Simulation summary

When hexagonal Cs2Pt (cesium platinide) [#194] is calculated with HSE06 under pressure (with r2SCAN+rVV10's cells and pressures), the least direct HSE06 gap's slope with the logarithm of the volume is 0.00 eV.
We ran HSE06 under pressure (with r2SCAN's cells and pressures) on tetragonal TlKSe2 [#140] and found that its least direct HSE06 gap's slope with the logarithm of the volume is -0.90 eV.
When monoclinic Cs5S2Cl [#14] is calculated with HSE06 under pressure (with r2SCAN+rVV10's cells and pressures), the least direct HSE06 gap's slope with the logarithm of the volume is -2.28 eV.
We ran HSE06 under pressure (with r2SCAN+rVV10's cells and pressures) on monoclinic CuCsI2 [#15] and found that its least direct HSE06 gap's slope with the logarithm of the volume is -0.60 eV.
When monoclinic NaClO2 [#15] is calculated with HSE06 under pressure (with r2SCAN's cells and pressures), the least direct HSE06 gap's slope with the logarithm of the volume is 1.27 eV.
When orthorhombic MgYCsTe2Se [#63] is calculated with HSE06 under pressure (with r2SCAN+rVV10's cells and pressures), the least direct HSE06 gap's slope with the logarithm of the volume is 1.61 eV.
When tetragonal RbCdBr3 (rubidium cadmium bromide) [#127] is calculated with HSE06 under pressure (with r2SCAN's cells and pressures), the least direct HSE06 gap's slope with the logarithm of the volume is -3.27 eV.
We ran HSE06 under pressure (with r2SCAN's cells and pressures) on triclinic Sn7In11Zn7P25 [#1] and found that its least direct HSE06 gap's slope with the logarithm of the volume is -5.65 eV.
When tetragonal CdTl4I6 [#128] is calculated with HSE06 under pressure (with r2SCAN+rVV10's cells and pressures), the least direct HSE06 gap's slope with the logarithm of the volume is 2.87 eV.
When orthorhombic SrIn2S4 (strontium indium sulfide) [#70] is calculated with HSE06 under pressure (with r2SCAN's cells and pressures), the least direct HSE06 gap's slope with the logarithm of the volume is -1.56 eV.
When orthorhombic LaCa4SbTe4 [#71] is calculated with HSE06 under pressure (with PBEsol's cells and pressures), the least direct HSE06 gap's slope with the logarithm of the volume is 2.32 eV.
When Ba4PI4F [I222] is calculated with HSE06 under pressure (with r2SCAN+rVV10's cells and pressures), the least direct HSE06 gap's slope with the logarithm of the volume is 3.79 eV.